DFT results

crystal & symmetry & system & theory & remark & result \\
\hline
Ca6GaN5 (calcium gallium nitride) & P6_3/mcm & (10-11) surface plane, CaN termination above Ca & r²SCAN & - & occupied surface-state energy relative to the VBM 0.69 eV; energy of the lowest unoccupied surface state below the CBM 0.29 eV; mean in-plane tensile surface stress -0.9 N/m \\
Rb2CuBr3 (rubidium copper bromide) & Pnma & (001) surface plane, Rb termination above Br & r²SCAN+rVV10 & - & occupied surface-state energy relative to the VBM 0.26 eV; mean in-plane tensile surface stress -0.1 N/m \\
Y2ZnS4 (yttrium zinc sulfide) & Pnma & (121) surface plane, S termination above 2 S & r²SCAN & - & occupied surface-state energy relative to the VBM 0.21 eV; mean in-plane tensile surface stress 0.4 N/m \\
Li3NbO4 (lithium niobium oxide) & P2/c & (010) surface plane, Li termination above LiO2 & r²SCAN & - & occupied surface-state energy relative to the VBM 0.11 eV; mean in-plane tensile surface stress -0.6 N/m \\
low cordierite Mg2Al4Si5O18(110) & - & a half-occupied layer of Al2Si2 termination above 4 O & r²SCAN & - & occupied surface-state energy relative to the VBM 1.22 eV; energy of the lowest unoccupied surface state below the CBM 0.55 eV; mean in-plane tensile surface stress 1.7 N/m \\
Ba2CaB6O12(10-14) & R-3c & O (out of BaO) termination above Ba (out of BaO) and B & r²SCAN & - & occupied surface-state energy relative to the VBM 0.92 eV; mean in-plane tensile surface stress 0.6 N/m \\
MgTe (magnesium telluride) & P4_2/mnm & (110) surface plane, a half-occupied layer of Mg2Te2 termination above Mg & r²SCAN+rVV10 & - & occupied surface-state energy relative to the VBM 0.38 eV; mean in-plane tensile surface stress 0.3 N/m \\
CaAl2O(BO3)2(01-18) & R-3c & O termination above Al, O and O & r²SCAN & - & occupied surface-state energy relative to the VBM 0.40 eV; mean in-plane tensile surface stress 1.3 N/m \\
NaNdSe2 (sodium neodymium selenide) & R-3m & (10-11) surface plane, a half-occupied layer of Na termination above Se & r²SCAN+rVV10 & 4f levels left out & occupied surface-state energy relative to the VBM 0.16 eV; mean in-plane tensile surface stress 0.0 N/m \\
CaTiF6 (calcium titanium fluoride) & Fm-3m & (100) surface plane, F termination above CaTiF4 & r²SCAN & - & occupied surface-state energy relative to the VBM 0.17 eV; mean in-plane tensile surface stress 0.5 N/m \\
Sr2RhF7 (strontium rhodium fluoride) & P2_1/c & (102) surface plane, F termination above 4 F and SrRh & r²SCAN & - & occupied surface-state energy relative to the VBM 0.50 eV; mean in-plane tensile surface stress 1.2 N/m \\
CsCN3O6(001) & P2_1/c & O (out of NO) termination above N (out of NO), O, NO, O, CsC, O, N, 2 O, N, O, CsC, O, NO, O, NO, NO and O & r²SCAN & - & occupied surface-state energy relative to the VBM 0.22 eV; mean in-plane tensile surface stress 0.0 N/m \\
barite-type BaCrO4(100) & - & BaO termination above O & r²SCAN & - & occupied surface-state energy relative to the VBM 0.27 eV; energy of the lowest unoccupied surface state below the CBM 0.16 eV; mean in-plane tensile surface stress 0.1 N/m \\
HfO2 (hafnium oxide) & P4_2/nmc & (001) surface plane, O termination above Hf & r²SCAN & - & occupied surface-state energy relative to the VBM 0.68 eV; mean in-plane tensile surface stress 0.3 N/m \\
bandylite (Cu[B(OH)4]Cl) & - & (102) surface plane, a half-occupied layer of H termination above O (out of OH), a half-occupied layer of Cu2O2H2Cl2, H (out of OH), BO, O, a half-occupied layer of H and 2 H & r²SCAN & - & occupied surface-state energy relative to the VBM 0.14 eV; energy of the lowest unoccupied surface state below the CBM 0.66 eV; mean in-plane tensile surface stress 0.2 N/m \\
Ba2RuF8 (barium ruthenium fluoride) & C2/m & (010) surface plane, 2 F termination above Ba2RuF4 & r²SCAN & - & occupied surface-state energy relative to the VBM 0.44 eV; mean in-plane tensile surface stress 0.4 N/m \\
BaAgSeF(102) & P4/nmm & AgF termination above Se & r²SCAN & - & occupied surface-state energy relative to the VBM 0.31 eV; mean in-plane tensile surface stress 0.5 N/m \\
SrBi2Ta2O9 (strontium bismuth tantalum oxide) & Aea2 & (100) surface plane, a half-occupied layer of O termination above SrBi2Ta2O3 & r²SCAN & - & occupied surface-state energy relative to the VBM 0.20 eV; mean in-plane tensile surface stress 0.0 N/m \\
Zn3Sn2O7 (zinc tin oxide) & Cmc2_1 & (100) surface plane, ZnO termination above O & r²SCAN & - & occupied surface-state energy relative to the VBM 0.25 eV; mean in-plane tensile surface stress -0.9 N/m \\
Sr6YGa(BO3)6(3-2-12) & R-3 & O termination above O and 2 O & r²SCAN & - & occupied surface-state energy relative to the VBM 1.22 eV; energy of the lowest unoccupied surface state below the CBM 0.69 eV; mean in-plane tensile surface stress -0.6 N/m \\
Sr3SnS4 (strontium tin sulfide) & I4/mmm & (001) surface plane, SrSnS2 termination above Sr2S2 and, on the other side, Sr2S2 termination above SrSnS2 & r²SCAN+rVV10 & - & occupied surface-state energy relative to the VBM 0.25 eV; mean tensile surface stress averaged over in-plane directions 0.7 N/m \\
α-NiMoO4(110) & - & 2 O termination above NiO & r²SCAN+U & - & occupied surface-state energy relative to the VBM 0.25 eV; mean in-plane tensile surface stress 3.2 N/m \\
scheelite-type LiScF4(101) & - & F termination above Li & r²SCAN & - & occupied surface-state energy relative to the VBM 0.52 eV; energy of the lowest unoccupied surface state below the CBM 0.11 eV; mean in-plane tensile surface stress 0.4 N/m \\
Ba5Hf4S13 (barium hafnium sulfide) & I4/mmm & (100) surface plane, Ba5Hf4S13 termination above Ba5Hf4S13 & r²SCAN+rVV10 & - & occupied surface-state energy relative to the VBM 0.71 eV; mean in-plane tensile surface stress 0.9 N/m \\